Calculated properties

PBEsol (partly with r2SCAN force constants) + T-matrix and Boltzmann transport gives In on C's site in 3C-SiC (space group F-43m) (charge +2, 3 unpaired electrons, no free-carrier scattering) (remark: the same calculation in r2SCAN missed its lab check on dopants that give free carriers; the defect's scattering is probably a little low; leaves out scattering by the defect's spin or reorientation; may not be converged in the phonon mesh; rough, as it's largely extrapolated to long waves; from a small supercell, whose images affect the defect strongly) a lattice thermal conductivity (LTC) with 1 × 10^21 defects/cm^3 at T = 300 K of 46.8 W/(m·K).